Co<sub>7</sub>O<sub>8</sub> [I-4m2] was studied in r²SCAN+U, where its calculated least direct gap equals 0.78 eV.
Within HSE06, K2Pb2TeSe2 [C2/c] is found to have a calculated least direct gap of 1.65 eV.
Within r²SCAN+U, Sr2NiPoO6 [P21/c] is found to have a calculated least direct gap of 0.92 eV.
Within PBE0, Rb<sub>2</sub>PoF<sub>6</sub> [Fm-3m] is found to have a calculated least direct gap of 7.12 eV, a density of 4.19 g/cm³ and an energy above competing phases of 86 meV/atom.
Within HSE06, double perovskite ReInSr<sub>2</sub>O<sub>6</sub> is found to have a calculated least direct gap of 1.47 eV.
Na<sub>2</sub>C<sub>2</sub>O<sub>4</sub> [P2<sub>1</sub>/c] was studied in HSE06, where its calculated least direct gap equals 5.29 eV, its density equals 2.31 g/cm³ and its energy above competing phases equals 22 meV/atom.
Within HSE06, TaSr<sub>2</sub>TlO<sub>6</sub> [I4/m] is found to have a calculated least direct gap of 3.86 eV.
Sb<sub>3</sub>S<sub>4</sub>I [P2<sub>1</sub>/m] was studied in HSE06, where its calculated least direct gap equals 1.72 eV.